Calculated properties

NiAgIn (No. 63) | DFT (r2SCAN) | bulk modulus 114 GPa
CuAu2InTe4 (No. 121) | r2SCAN+rVV10 | mean Bader basin volume (Cu) 16.7 Å³ | mean Bader basin volume (Au) 28.3 Å³ | mean Bader basin volume (In) 24.6 Å³ | mean Bader basin volume (Te) 34.6 Å³
PtIrTe6 (No. 148) | r2SCAN+rVV10 | field gradient Vzz (Te) -18.9 ×10²¹ V/m² | field gradient's asymmetry (Te) 0.43
La2NiIrZn4 (No. 38) | DFT (r2SCAN) | resistivity times mean free path along worst axis 29.8 ×10⁻¹⁶ Ω m²